DFT results

When a-Zn0.52In0.29Si0.19O1.33 is calculated with r²SCAN with HSE06's shift (remark: a learned potential made the glass), the RI at 633 nm is 1.936. When a-Hf0.39Zr0.39Al0.22O1.89 is calculated with DFT-r2SCAN (remark: a learned potential made the glass), the static dielectric constant is 18.2. We ran r²SCAN+rVV10 on amorphous Ti58Zn31Nb11 oxide (remark: a learned potential made the glass) and found that its material density is 4.492 g/cm^3, its elastic modulus is 106 GPa, its average cation coordination number is 5.28, its mean bond length ⟨d⟩ is 1.954 angstrom and its formation energy per atom (E_form) is -2.85 eV per atom. When a-Zr0.79La0.13Hf0.08O1.94 is calculated with r²SCAN with HSE06's shift (remark: a learned potential made the glass), the computed Tauc-plot optical bandgap is 5.10 eV and the RI at 633 nm is 2.166.